Simulation summary

Formula; Space group; Method; net magnetic moment excluding 4f moments [μB per formula unit]
samarium iron gallium sulfide Sm3FeGaS7; P63; r²SCAN; 0.00
neodymium cobalt carbide NdCoC2; Cc; r²SCAN; 0.00
neodymium cobalt gallium selenide Nd3CoGaSe7; P63; r²SCAN; 0.00